First-principles data

| Crystal | Symmetry | Case | Functional | Remark | ΔHf (EF = E_VBM + Eg/2) [eV] |
|---|---|---|---|---|---|
| AlF3 | P4/nmm | Al self-interstitial, under the most favorable growth conditions for the defect | r2SCAN with HSE06 band edges | - | 1.98 |
| ordered MgSnAs1.5P0.5 | C2 | Cr atom occupying a Sn lattice site, under the most favorable growth conditions for the defect | r2SCAN+rVV10 with HSE06 band edges | - | 1.93 |
| LiPrO2 | P2_1/c | Mg atom occupying a Li lattice site, under the most favorable growth conditions for the defect | r2SCAN with HSE06 band edges | - | -0.59 |
| W2MoSe6 | P-6m2 | Nb atom occupying a W lattice site, under the most favorable growth conditions for the defect | r2SCAN+rVV10 with HSE06 band edges | - | -0.18 |
| Sr3O(CO4) | I4/mcm | H interstitial, under the most favorable growth conditions for the defect | r2SCAN with HSE06 band edges | - | 1.99 |
| Sc2Se3 | Fddd | Se self-interstitial, under the most favorable growth conditions for the defect | r2SCAN with HSE06 band edges | further charges may be stable | 1.57 |
| LaAs2 | P2_1/c | Se atom occupying an As lattice site, Wyckoff 4e, fractional coordinates (0.46, 0.15, 0.67), defect formation energy minimized over allowed chemical potentials | r2SCAN+rVV10 with HSE06 band edges | - | 0.81 |
| InGaAlSb3 | Imm2 | interstitial H, in the growth that favours it most | r2SCAN+rVV10 with HSE06 band edges | - | 1.79 |